According to HSE06 hybrid DFT, Hf3Pt2PdZnIn2 in Amm2 has a DOS near EF (about ±0.2 eV) of 0.202 states/eV per atom. According to r2SCAN meta-GGA, Fe substituting for Pt (next to 3 Pt and 3 Te) in mitrofanovite Pt3Te4 (1 in 12) has an energy of substitution of 1.04 eV.